compound; case; method; remark; QCC C_Q for Zn-67 [MHz]; EFG asymmetry parameter η
amorphous InGaZnO4 of low density (5.24 g/cm³); Zn atom (bonded to 4 O at 1.96 to 2.08 Å), defect-free, quenched sample 8; r2SCAN meta-GGA; "such values missed their lab check; a learned potential made the glass"; 23.3; 0.14